{"formula": "HgZnSe2", "sg": "R3m", "xc": "PET-OMAD-S (machine-learned potential)", "lowest optical phonon at the zone centre (negative if imaginary) [cm⁻¹]": 31.54}
{"formula": "WCu2S4", "case": "2D sheet", "xc": "DFT-PBEsol", "lowest optical phonon at the zone centre (negative if imaginary) [cm⁻¹]": 94.72}
{"formula": "YCaPS", "sg": "P4/mmm, tetragonal", "xc": "SevenNet-0 (machine-learned potential)", "lowest optical phonon at the zone centre (negative if imaginary) [cm⁻¹]": 111.9}
{"formula": "Sn2HfSiO8", "sg": "Cmmm, orthorhombic", "case": "(001) plane strained biaxially by +3%", "xc": "DFT-PBEsol", "lowest optical phonon at the zone centre (negative if imaginary) [cm⁻¹]": 110.5, "mean electronic relative permittivity": 4.479, "long-wavelength refractive index (mean over directions)": 2.116}
{"formula": "Pb2SnTiO6", "sg": "P4/mmm", "xc": "MACE-MPA-0+D3(BJ) (machine-learned potential)", "lowest optical phonon at the zone centre (negative if imaginary) [cm⁻¹]": -145.6}
{"formula": "Al2GaInO6", "sg": "R3, rhombohedral", "xc": "DFT-PBE", "lowest optical phonon at the zone centre (negative if imaginary) [cm⁻¹]": 150.6, "mean electronic relative permittivity": 3.996, "long-wavelength refractive index (mean over directions)": 1.999, "birefringence (extraordinary less ordinary index)": 0.000}
{"formula": "VFe2Al", "sg": "Fm-3m", "xc": "SevenNet-0 (machine-learned potential)", "lowest optical phonon at the zone centre (negative if imaginary) [cm⁻¹]": 124.0}
{"formula": "TiHfTe4", "sg": "P-4m2, tetragonal", "xc": "MACE-MPA-0 (machine-learned potential)", "lowest optical phonon at the zone centre (negative if imaginary) [cm⁻¹]": -44.22}